Calculations on the first transition state in the aqueous oxidation of the Ga-As bond of Ga(OH)2(H2O)-AsH2 (a cluster model of GaAs) by HO2⁻ (3 further explicit waters, etchant at 1 mol/L, multistep oxidation; at this point: As-O forms and O-O breaks) with ωB97M-V/SMD//B3LYP-D4 (remark: probably too high, as this functional overestimates saddles with a long O-O bond) yield a Ga-As Wiberg bond order (bond to the leaving group) of 0.83, an intrinsic atomic orbital charge on the central Ga of 1.09 e and an intrinsic atomic orbital charge on the leaving As of -0.04 e.